Computed values

HSE06 ΔSCF on r²SCAN geometries predicts that an O atom (neighbours Ga at 1.91 Å (which has 4 O), Zn at 2.08 Å (5 O), In at 2.16 Å (6 O), In at 2.16 Å (5 O)) in low-density amorphous InGaZnO4 (5.24 g/cm³) (quenched structure 6, no defects) (remark: not checked against measurements; a learned potential made the glass) has an O 1s core-level shift (CLS) from the mean O binding energy in the pristine film of 0.08 eV.

r²SCAN on r²SCAN+rVV10 geometries gives the reaction Si-O + HBr → Si-Br + H-O of one molecule with one Si-O bond in a-SiO2 (one site picked for a low-lying product, d(Si–O) = 1.62 Å, ∠Si–O–Si = 143°, attacked Si bound to 4 O, leaving O to 2 Si) (remark: not checked against measurements; a learned potential made the glass) an E(pre-reaction complex) − E(empty glass) − E(free molecule) of -0.01 eV.